[HSE06] WRuNi2 (P4/mmm): computed band-gap energy = 0.00 eV
[SCAN] GaAlBSb3 (C222_1): computed band-gap energy = 0.69 eV
[PBEsol] MnFeAuAl3 (I4/mmm): computed band-gap energy = 0.00 eV
[DD-RSH-CAM] CH5NO2 (Pc), pressure: 2 GPa: computed band-gap energy = 9.44 eV
[r2SCAN] RbCsSc2S4 (P-6m2): computed band-gap energy = 2.10 eV
[r2SCAN] Ca2BiBr (R-3m), uniaxial strain ε = +2% along [0001]: computed band-gap energy = 1.00 eV
[GW (G0W0@r²SCAN)] Te2Se (P6_3mc), uniaxial strain ε = +1% along [1-100]: computed band-gap energy = 0.68 eV
[LAK] Zn2GaAl (C2/m): computed band-gap energy = 0.00 eV
[HSE06] LaGa6AlN8 (P-42m): computed band-gap energy = 2.13 eV
[HSE06] InAl2NP2 (P3m1), pressure: 4 GPa: computed band-gap energy = 0.97 eV
[r²SCAN+D3(BJ)] Mg2AgInSe4 (I-42m), (100) in-plane biaxial strain of -0.75%: computed band-gap energy = 1.68 eV
[HSE06] OsPdBi (F-43m): computed band-gap energy = 0.00 eV
[LDA] HfSnO4 (P2_1/m): computed band-gap energy = 2.98 eV
[HSEsol] CaBiO2Cl (Cmcm), fixed PbBiO2Cl cell: computed band-gap energy = 4.49 eV
[PBEsol] NaCl-type scandium monoselenide, +2% biaxial strain parallel to (001), zero out-of-plane strain: computed band-gap energy = 0.00 eV
[HISS] MgAl5 (P-62m): computed band-gap energy = 0.00 eV